First-principles data

- monoclinic FrAsH (C2/m, No. 12): r²SCAN+rVV10 b-axis hole effective mass 0.37 m₀, hole effective mass at 17 degrees from the direction perpendicular to the ab plane 0.70 m₀, m_h* (17° from a) 2.0 m₀
- Li2MnIrO6 (C2): r²SCAN+U b-axis hole effective mass 2.1 m₀, hole mass along the a-axis 3.2 m₀
- tetragonal ordered AgIn0.5Al0.5Te2 (I-4, No. 82): r²SCAN+rVV10 m_h* (ab plane) 0.67 m₀, c-axis hole mass m_h,c 0.52 m₀
- Ca2MgI6 (P-31m): r²SCAN+rVV10 m_h* (ab plane) 2.4 m₀, c-axis hole mass m_h,c 0.42 m₀
- monoclinic K2PbPuS4 (P2/m, No. 10): r²SCAN+rVV10 m_h* (6° from a) 0.50 m₀, b-axis hole effective mass 1.4 m₀, hole effective mass at 6 degrees from the direction perpendicular to the ab plane 4.2 m₀
- monoclinic MnGaSe3 (C2/m, No. 12): r²SCAN+rVV10 hole mass 15° off [10−1] 0.39 m₀, m_h* along [101] 1.4 m₀, b-axis hole effective mass 3.7 m₀
- orthorhombic Sr2CeZnS5 (Cmc21, No. 36): r²SCAN c-axis hole mass m_h,c 0.73 m₀, hole mass along the a-axis 1.0 m₀, b-axis hole effective mass 43 m₀
- orthorhombic SnSO4 (Pnma, No. 62): r²SCAN+rVV10 hole mass along the a-axis 0.96 m₀, c-axis hole mass m_h,c 1.9 m₀, b-axis hole effective mass 4.0 m₀